| Formula | Symmetry | Case | Method | Strain normal to the (0001) plane [%] |
|---|---|---|---|---|
| SnHfO3 | R-3 | -1.5% biaxial strain in the (0001) plane | rev-vdW-DF2 | 1.781 |
| trigonal ordered In0.5Ga0.25Al0.25Sb | P3m1 | biaxial ε∥ = +1.2%, (0001) plane | PBEsol | -0.647 |
| trigonal NbWCN | P3m1 | biaxial ε∥ = +2.25%, (0001) plane | PBE | -0.766 |
| rhombohedral bismuth cobaltate (BiCoO3) | R3c | biaxial ε∥ = -2%, (0001) plane | PBEsol | 2.325 |